Computed values

optB88-vdW//r2SCAN+rVV10 gives the reaction Hf(NMe2)4 → Hf(NMe2)3* + NMe2* (Hf(NMe2)4 = tetrakis(dimethylamido)hafnium) on Mo(110), with half a layer of O in threefold hollows (2×1) (1.12 nm² cell) (remark: not checked against measurements) a reaction energy (from the separated reactants to the adsorbed products) of -3.15 eV.

r2SCAN+rVV10//rev-vdW-DF2 gives the reaction HCOOH* → HCO* + OH* on Ru(0001) precovered with 1.3 PhEt per nm² (1.59 nm² cell, PhEt: ethylbenzene) (remark: not checked against measurements; an adsorbed state may be short-lived) a reaction energy (each species adsorbed separately) of -0.80 eV.

RPBE//rev-vdW-DF2 predicts that the bond scission of adsorbed Al(CH3)Cl2 that gives Al(CH3)Cl* and Cl* on rhodium (211) (remark: this method puts whole depositions too far uphill) has a reaction energy (each species adsorbed separately) of -0.44 eV.

rev-vdW-DF2//r2SCAN+rVV10 predicts that the reaction acetone → C3H6O(CH3)* (in which the surface's Si-C bond parts, with what it took from the surface in brackets) on amorphous SiO2 with a methylated surface, used as a model of SiOCH, having 2.8 Si-CH3 and 1.4 OH per square nanometer (1.45 nm² supercell) (remark: not checked against measurements; one patch of a glass that a learned potential made; the slab may have a lower form) has a reaction energy (from the separated reactants to the adsorbed products) of -1.38 eV.